La<sub>2</sub>PtPd intermetallic (space group R-3m) by rMS-RPBEl (remark: doubtful: it includes the strain energy of another functional's geometry) => formation energy from the elements -0.90 eV per atom
zirconium tungsten nitride Zr<sub>3</sub>WN<sub>6</sub> (space group Cmc2<sub>1</sub>), neutral zirconium vacancy defect (Vac<sub>Zr</sub>) (site 2 of 2), relative to the pure elements, supercell of 40 atoms by optB86b-vdW (remark: doubtful: it includes the strain energy of another functional's geometry) => E<sub>form</sub> 7.94 eV
Ge<sub>2</sub>Te<sub>3</sub> (space group P-31m) by r2SCAN+rVV10 => DOS within ~0.2 eV of E<sub>F</sub> 0.354 states/eV per atom
Ag<sub>5</sub>Al intermetallic (space group Cmmm) by EAM (force field) => average volume per atom 16.9 Å³ per atom
ordered Zr<sub>0.5</sub>Ti<sub>0.5</sub>S<sub>2</sub> (space group P2/m) by BEEF-vdW => average volume per atom 22.9 Å³ per atom
ordered Cs<sub>0.6</sub>Li<sub>0.4</sub>Br (space group Imm2), neutral bromine vacancy defect (Vac<sub>Br</sub>) (14-fold site), 30-site supercell by PBEsol => calculated largest spacing between adjacent energy levels near the Fermi level 3.414 eV, calculated ε(lowest unoccupied) − ε(highest occupied) 0.000 eV
indium bismuth telluride In<sub>3</sub>BiTe<sub>4</sub> (space group Pmmn), zinc substitutional on indium (Zn<sub>In</sub>) (site 2 of 2), 1 in every 12 substituted by HISS => DOS within ~0.4 eV of E<sub>F</sub> 0.358 states/eV per atom
W<sub>2</sub>Ir<sub>5</sub>Pt intermetallic (space group Amm2), rhodium substitutional on iridium (Rh<sub>Ir</sub>) (site 2 of 3), 1 in every 20 substituted by r2SCAN => substitution energy -0.04 eV